1. BiLi2PF12 (P-1): DFT-PBEsol (remark: without LO-TO splitting) top optical phonon 822 cm⁻¹
2. ordered CoGe0.25Si0.75 (P2_1): DFT-PBEsol (remark: doubtful) density of states within about 0.4 eV of the Fermi level 0.370 states/eV per atom